Computed values

We ran HSE06 on an As vacancy with added NH near the interface of Al2O3 on As-terminated In0.5Ga0.5As(001) (1.1 Å deep in In0.5Ga0.5As, interface 1, top As-terminated In0.5Ga0.5As(001)/Al2O3 interface) (remark: one site in one model; a metastable level; includes a wider rearrangement of the stack; this method missed its lab check) and found that its thermodynamic charge transition level ε(0/-1) referenced to the In0.5Ga0.5As valence band maximum is 0.48 eV.